{"compound": "cubic Zn2Sc6O", "space_group": "Fm-3m, #225", "system": "same cell size and shape as Mg2Sc6O", "method": "MS0", "theoretical bandgap [eV]": 0.0}
{"compound": "orthorhombic HfSnO4", "space_group": "Cmmm, #65", "method": "AM05", "theoretical bandgap [eV]": 2.4}
{"compound": "AuPbCl3", "space_group": "Pm", "system": "on the lattice of AgPbCl3", "method": "HSE", "theoretical bandgap [eV]": 4.3}
{"compound": "tetragonal WOI4", "space_group": "I4/m, #87", "method": "HSE12+SOC", "remark": "doubtful: so small a gap may close between the k-points", "theoretical bandgap [eV]": 0.0}